Computed values

| crystal | symmetry | system | functional | result |
|---|---|---|---|---|
| MgSc3Ir2 intermetallic | P4/mmm, tetragonal | - | DFT-r2SCAN | unit-cell parameter a 3.128 Å; c lattice constant 11.89 Å; ρ_calc 7.759 g/cm³; mean NN distance 2.815 Å; shortest interatomic contact 2.741 Å |
| HfIrPtNi | Pmmm | Fe substituting for Pt, 1 in 8 | DFT-r2SCAN | unit-cell parameter a 3.824 Å; b-axis lattice constant 3.864 Å; c lattice constant 3.987 Å; average nearest-neighbor distance at the 12-coordinate dopant site 2.729 Å; relative change in volume per atom -0.507 % |
| ordered Ge0.75Si0.25 | I-42d, tetragonal | - | DFT-r2SCAN | unit-cell parameter a 5.608 Å; c lattice constant 11.22 Å |
| V2Rh3Pt | Cmmm | - | DFT-r2SCAN | unit-cell parameter a 3.833 Å; b-axis lattice constant 11.52 Å; c lattice constant 3.734 Å; ρ_calc 12.21 g/cm³; mean NN distance 2.665 Å; mean separation ⟨d⟩ between rhodium and its 12 closest neighbors 2.688 Å |
| Cd4HgSeTe4 | Cm, monoclinic | - | DFT-PBEsol | unit-cell parameter a 7.832 Å; b-axis lattice constant 4.540 Å; c lattice constant 18.61 Å; ρ_calc 6.280 g/cm³; mean NN distance 2.751 Å; mean separation ⟨d⟩ between cadmium and its 4 closest neighbors 2.766 Å |
| MnCo4Ga3 intermetallic | R-3m, rhombohedral | Fe_Co (8-fold site), 1 in 16 | DFT-PBEsol | unit-cell parameter a 4.002 Å; c lattice constant 19.64 Å; average nearest-neighbor distance at the 8-coordinate dopant site 2.439 Å; relative change in volume per atom -0.065 % |
| Zn2Si2Bi3P | P1 | - | DFT-PBEsol | unit-cell parameter a 5.977 Å; b-axis lattice constant 6.077 Å; c lattice constant 7.209 Å; ρ_calc 6.564 g/cm³; mean NN distance 2.453 Å; mean separation ⟨d⟩ between phosphorus and its 4 closest neighbors 2.323 Å |
| ordered InAs0.2Sb0.8 | Cm, monoclinic | - | DFT-r2SCAN | unit-cell parameter a 15.16 Å; b-axis lattice constant 4.585 Å; c lattice constant 11.20 Å |
| Y4CuSeS2 | P2/m, monoclinic | - | DFT-r2SCAN | unit-cell parameter a 6.951 Å; b-axis lattice constant 3.912 Å; c lattice constant 6.960 Å |
| Cd2Zn3S3Se2 | R3m, rhombohedral | Al_Cd (next to 4 S), 12.5% Al | DFT-r2SCAN | unit-cell parameter a 4.006 Å; c lattice constant 49.67 Å; average nearest-neighbor distance at the 4-coordinate dopant site 2.291 Å; relative change in volume per atom -0.253 % |
| magnesium cadmium mercury telluride (Mg2CdHg4Te7) | Cm, monoclinic | Se_Te (site 5 of 7), 1 in 21 | DFT-r2SCAN | unit-cell parameter a 7.999 Å; b-axis lattice constant 4.618 Å; c lattice constant 26.39 Å; average nearest-neighbor distance at the 4-coordinate dopant site 2.693 Å; relative change in volume per atom -0.931 % |
| SrRh2Zn intermetallic | - | (11-20) slab, about 11 Å thick (on the ordered crystal's own axes) | DFT-PBEsol | unit-cell parameter a 5.810 Å; b-axis lattice constant 7.276 Å; mean NN distance 2.588 Å; height difference Δz between the highest and lowest atoms 8.921 Å |
| Ca3PtNi8 intermetallic | R-3m, rhombohedral | Sr_Ca (20-fold site), 1 in 9 | DFT-r2SCAN | unit-cell parameter a 4.989 Å; c lattice constant 24.66 Å; average nearest-neighbor distance at the 20-coordinate dopant site 3.123 Å; relative change in volume per atom 0.855 % |
| MoSeTe | P63mc, hexagonal | Sb_Te, 25% Sb | r2SCAN+rVV10 | unit-cell parameter a 3.396 Å; c lattice constant 13.68 Å; average nearest-neighbor distance at the 3-coordinate dopant site 2.861 Å; relative change in volume per atom -1.235 % |
| Cd2SnSe4 | I-4 | Cr substituting for Sn, 1 in 5 | DFT-r2SCAN | unit-cell parameter a 5.835 Å; c lattice constant 11.76 Å; average nearest-neighbor distance at the 4-coordinate dopant site 2.333 Å; relative change in volume per atom -1.437 % |
| BaLa3 | R-3m | - | DFT-r2SCAN | unit-cell parameter a 3.847 Å; c lattice constant 38.77 Å; ρ_calc 5.554 g/cm³; mean NN distance 3.732 Å; shortest interatomic contact 3.693 Å |
| barium gold zinc germanide (Ba2Au3Zn4Ge) | P-4m2, tetragonal | Ag_Au (5-fold site), 6.67% Ag | DFT-r2SCAN | unit-cell parameter a 4.642 Å; c lattice constant 10.46 Å; average nearest-neighbor distance at the 5-coordinate dopant site 2.678 Å; relative change in volume per atom 0.404 % |
| HgGaAlTe4 | I-4 | Ag substituting for Hg, 1 in 5 | DFT-r2SCAN | unit-cell parameter a 6.212 Å; c lattice constant 11.85 Å; average nearest-neighbor distance at the 4-coordinate dopant site 2.774 Å; relative change in volume per atom -0.691 % |
| ordered InP0.375As0.625 | P3m1, trigonal | - | DFT-r2SCAN | unit-cell parameter a 4.257 Å; c lattice constant 27.98 Å |
| scandium nickel aluminum nitride (ScNiAlN) | P4/nmm, tetragonal | - | DFT-r2SCAN | unit-cell parameter a 3.345 Å; c lattice constant 9.156 Å; ρ_calc 4.689 g/cm³; mean NN distance 2.057 Å; shortest interatomic contact 1.887 Å |
| PdAu8Zn6 | R-3 | - | DFT-r2SCAN | unit-cell parameter a 7.466 Å; c lattice constant 15.95 Å; ρ_calc 13.42 g/cm³; mean NN distance 2.608 Å; shortest interatomic contact 2.601 Å |
| palladium sulfide (Pd3S) | Cmcm, orthorhombic | Sb_Pd (10-fold site), 4.17% Sb | DFT-r2SCAN | unit-cell parameter a 7.369 Å; b-axis lattice constant 5.370 Å; c lattice constant 6.527 Å; average nearest-neighbor distance at the 2-coordinate dopant site 2.679 Å; relative change in volume per atom 2.265 % |
| TiTaAl2 | P4/mmm | - | DFT-r2SCAN | unit-cell parameter a 3.986 Å; c lattice constant 4.079 Å |
| copper germanide (Cu3Ge) | I4/mmm, tetragonal | - | DFT-r2SCAN | unit-cell parameter a 3.683 Å; c lattice constant 7.295 Å; ρ_calc 8.838 g/cm³; mean NN distance 2.592 Å; shortest interatomic contact 2.592 Å |
| ordered HfS0.2Se1.8 | P1, triclinic | I_Se (site 7 of 9), 1 in 18 | r2SCAN+D3(BJ) | unit-cell parameter a 3.735 Å; b-axis lattice constant 6.262 Å; c lattice constant 16.28 Å; average nearest-neighbor distance at the 3-coordinate dopant site 2.963 Å; relative change in volume per atom 1.401 % |
| GeS2 | P42/nmc, tetragonal | Co_Ge, 1 in 8 | r2SCAN+D3(BJ) | unit-cell parameter a 3.461 Å; c lattice constant 10.93 Å; average nearest-neighbor distance at the 4-coordinate dopant site 2.161 Å; relative change in volume per atom -1.121 % |
| Cd3AsI3 | Pm, monoclinic | - | DFT-r2SCAN | unit-cell parameter a 7.460 Å; b-axis lattice constant 4.560 Å; c lattice constant 7.840 Å |
| W4CoCuAl10 intermetallic | P4/mmm, tetragonal | - | DFT-r2SCAN | unit-cell parameter a 3.757 Å; c lattice constant 16.38 Å |
| molybdenum ruthenium cobalt silicide (Mo3RuCo2Si3) | P3m1, trigonal | Ni_Si (next to 3 Co, 3 Mo, 1 Ru and 3 Si), 1 in 12 | DFT-r2SCAN | unit-cell parameter a 3.939 Å; c lattice constant 9.895 Å; average nearest-neighbor distance at the 10-coordinate dopant site 2.624 Å; relative change in volume per atom -0.311 % |
| RbH2OF | Pnma, orthorhombic | Cl_F, 1 in 8 | DFT-r2SCAN | unit-cell parameter a 8.062 Å; b-axis lattice constant 4.256 Å; c lattice constant 8.529 Å; average nearest-neighbor distance at the 2-coordinate dopant site 2.097 Å; relative change in volume per atom 5.928 % |
| InGa4P2As3 | I-4m2 | - | DFT-HSE06 | unit-cell parameter a 4.016 Å; c lattice constant 28.45 Å; ρ_calc 4.925 g/cm³; mean NN distance 2.441 Å; shortest interatomic contact 2.397 Å |
| In3GaSeS3 | Pm, monoclinic | Sn_In (next to 1 In and 3 S), 1 in 12 | DFT-r2SCAN | unit-cell parameter a 4.639 Å; b-axis lattice constant 3.921 Å; c lattice constant 10.72 Å; average nearest-neighbor distance at the 4-coordinate dopant site 2.662 Å; relative change in volume per atom -1.488 % |